Within DFT (r2SCAN), Mg<sub>5</sub>Pd (space group Pmma) is found to have a formation energy per atom of -0.24 eV atom⁻¹.
MgTiNi<sub>2</sub>Sb<sub>2</sub> (space group I-42d) was studied in DFT (r2SCAN), where its formation energy per atom equals -0.62 eV atom⁻¹.
Cu<sub>3</sub>OF<sub>5</sub> (space group Pc) was studied in DFT (r2SCAN), where its formation energy per atom equals -1.54 eV atom⁻¹.
ZrRhSi (space group P-62m) was studied in DFT (r2SCAN), where its formation energy per atom equals -1.12 eV atom⁻¹.